SrBi2O6 (No. 162), (10-10) slab, top layer a half-occupied layer of SrO2, then Bi | r2SCAN meta-GGA | filled surface-state position with respect to the VB maximum: 0.47 eV | azimuthally averaged tensile surface stress: 0.1 N/m
GdBiO4 (No. 15), (110) slab, top layer O, then Bi | r2SCAN meta-GGA | filled surface-state position with respect to the VB maximum: 0.52 eV | azimuthally averaged tensile surface stress: -0.3 N/m
La2MoO6 (No. 121), (102) slab, top layer O (out of LaO), then La (out of LaO) and O | r2SCAN meta-GGA | filled surface-state position with respect to the VB maximum: 0.23 eV | unoccupied surface-state depth (Ec − Ess): 0.11 eV | azimuthally averaged tensile surface stress: 2.1 N/m
K6Co2O7 (No. 14), (10-2) slab, top layer O, then K | r2SCAN+U | filled surface-state position with respect to the VB maximum: 0.14 eV | azimuthally averaged tensile surface stress: 0.5 N/m
MgInAlF6 (No. 149), (2-1-14) slab, top layer MgInAlF6, then MgInAlF6 | r2SCAN meta-GGA | filled surface-state position with respect to the VB maximum: 0.11 eV | azimuthally averaged tensile surface stress: 0.1 N/m
α-Na2UO4, (110) slab, top layer Na, then O | r2SCAN meta-GGA | filled surface-state position with respect to the VB maximum: 0.15 eV | unoccupied surface-state depth (Ec − Ess): 0.16 eV | azimuthally averaged tensile surface stress: -0.2 N/m
CaWO4 (No. 141), (101) slab, top layer Ca, then 2 O | r2SCAN meta-GGA | filled surface-state position with respect to the VB maximum: 0.17 eV | azimuthally averaged tensile surface stress: 0.0 N/m
Y3VO7 (No. 20), (011) slab, top layer O, then O, O and 3 O | r2SCAN meta-GGA | filled surface-state position with respect to the VB maximum: 0.16 eV | azimuthally averaged tensile surface stress: 1.7 N/m
LiSbF6 (No. 148), (01-12) slab, top layer F, then 2 F | r2SCAN meta-GGA | filled surface-state position with respect to the VB maximum: 0.32 eV | azimuthally averaged tensile surface stress: 0.2 N/m
NiVO3 (No. 2), (010) slab, top layer O, then Ni | r2SCAN+U | filled surface-state position with respect to the VB maximum: 0.11 eV | azimuthally averaged tensile surface stress: -0.5 N/m
molysite (FeCl3) (R-3), (10-17) surface, ending in Cl over Cl and Fe | r2SCAN+U+rVV10 | filled surface-state position with respect to the VB maximum: 0.16 eV | azimuthally averaged tensile surface stress: -0.1 N/m
Ba2Al2S5 (No. 15), (100) slab, top layer S, then S and Ba | r2SCAN+rVV10 | filled surface-state position with respect to the VB maximum: 0.62 eV | azimuthally averaged tensile surface stress: -0.1 N/m
Ba2UO2(PO4)2 (No. 2), (001) slab, top layer P, then O | r2SCAN meta-GGA | filled surface-state position with respect to the VB maximum: 0.40 eV | azimuthally averaged tensile surface stress: 0.4 N/m
SrCu2O3 (Cmmm), (110) surface, ending in half a plane of Sr over O | r2SCAN meta-GGA | filled surface-state position with respect to the VB maximum: 0.12 eV | unoccupied surface-state depth (Ec − Ess): 0.27 eV | azimuthally averaged tensile surface stress: 0.6 N/m
Na2MgCl4 (Pbam), (111) surface, ending in 2 Cl over Na | r2SCAN meta-GGA | filled surface-state position with respect to the VB maximum: 0.30 eV | azimuthally averaged tensile surface stress: 0.1 N/m
PrGaO3 (Pnma), (100) surface, ending in 2 O over Pr | r2SCAN meta-GGA (remark: 4f levels left out) | filled surface-state position with respect to the VB maximum: 0.45 eV | unoccupied surface-state depth (Ec − Ess): 0.80 eV | azimuthally averaged tensile surface stress: 1.3 N/m
SrRuO4 (No. 88), (101) slab, top layer Sr, then O | r2SCAN meta-GGA | filled surface-state position with respect to the VB maximum: 0.13 eV | azimuthally averaged tensile surface stress: 0.2 N/m
KCrO2 (No. 166), (10-11) slab, top layer a half-occupied layer of K, then O | r2SCAN+U (remark: The ionisation energy lies outside the usual range, so it may be wrong) | filled surface-state position with respect to the VB maximum: 0.23 eV | azimuthally averaged tensile surface stress: 0.8 N/m
BaFe2(SeO3)4 (No. 13), (10-2) slab, top layer a half-occupied layer of Fe, then Se | r2SCAN+U | filled surface-state position with respect to the VB maximum: 0.21 eV | unoccupied surface-state depth (Ec − Ess): 0.20 eV | azimuthally averaged tensile surface stress: -0.4 N/m
H-type La2Si2O7 (P-1), (010) surface, ending in half a plane of O over O | r2SCAN meta-GGA | filled surface-state position with respect to the VB maximum: 0.55 eV | unoccupied surface-state depth (Ec − Ess): 0.11 eV | azimuthally averaged tensile surface stress: 1.2 N/m
barite-type BaSeO4, (001) slab, top layer O, then O and Ba | r2SCAN meta-GGA | filled surface-state position with respect to the VB maximum: 0.26 eV | azimuthally averaged tensile surface stress: 0.8 N/m
C20H12Cd3N14S6 (P-1), (001) surface, ending in S (out of NS) over 2 H (out of H2N), C, 2 C, N (out of H2N), CN, H, N (out of NS) and Cd | r2SCAN+rVV10 | filled surface-state position with respect to the VB maximum: 0.44 eV | azimuthally averaged tensile surface stress: 0.3 N/m
melilite Sr2CoSi2O7, (110) slab, top layer a half-occupied layer of Co, then 2 O | r2SCAN+U | filled surface-state position with respect to the VB maximum: 0.15 eV | unoccupied surface-state depth (Ec − Ess): 0.50 eV | azimuthally averaged tensile surface stress: 0.8 N/m
AgZnScF6 (No. 163), (10-12) slab, top layer 2 F, then 2 F and ZnSc | r2SCAN meta-GGA | filled surface-state position with respect to the VB maximum: 0.23 eV | azimuthally averaged tensile surface stress: 0.4 N/m